{"compound": "GaN, layered hexagonal, buckling suppressed by constraint, cation-site dopants Zn (12.5%) and Hf (12.5%)", "system": "unstressed, disorder represented by a single Ga36Zn6Hf6N48 quasirandom cell", "method": "r2SCAN+rVV10", "mean Bader charge of Ga [e]": 1.69, "mean Bader charge of Hf [e]": 2.37, "mean Bader charge of Zn [e]": 1.14, "mean Bader charge of N [e]": -1.71}
{"compound": "ZrO2:Ga (Pca2₁, 6.25% cation-site substitution, 1.56% of O sites vacant for charge balance)", "system": "(001) film, biaxial strain ε = +3%, one quasi-random cation arrangement in a Zr30Ga2O63 cell", "method": "r2SCAN+rVV10", "remark": "the polar phase is strongly distorted", "mean Bader charge of Ga [e]": 1.99, "mean Bader charge of Zr [e]": 2.69, "mean Bader charge of O [e]": -1.34}